Simulation summary

When CH3F adsorbed on bare C54-TiSi2(001) (coverage 0.64 per nm², intact) is calculated with RPBE (remark: the thin slab distorts; the surface is metastable, as it has a lower form), the minimum F-Ti distance between adsorbate F and surface Ti is 2.37 Å.

We ran rev-vdW-DF2 on atomic F adsorbed on TiN(111), with a full layer of O in the places of the next N, and H on one O in three (coverage of 1.08 nm⁻²) (remark: an idealized termination; a bond of the surface opens) and found that its minimum F-Ti distance between adsorbate F and surface Ti is 1.79 Å.

We ran r²SCAN+rVV10 on CHF3 adsorbate on the clean (0001) surface of titanium (molecular adsorption, coverage 0.84 nm⁻²) (remark: the slab's magnetism is unchecked; the slab's magnetism is probably much exaggerated) and found that its minimum F-Ti distance between adsorbate F and surface Ti is 2.58 Å, its largest adsorption-induced change in C-F bond length is 0.031 Å and its largest adsorption-induced change in C-H bond length is 0.001 Å.

We ran r²SCAN+rVV10 on BF3 on the clean rutile TiO2(110) surface (molecular adsorption, coverage 0.87 nm⁻²) (remark: at best metastable, as a reacted form is lower in r2SCAN+rVV10) and found that its minimum F-Ti distance between adsorbate F and surface Ti is 2.13 Å, its minimum B-O distance between adsorbate B and surface O is 1.51 Å and its largest adsorption-induced change in B-F bond length is 0.136 Å.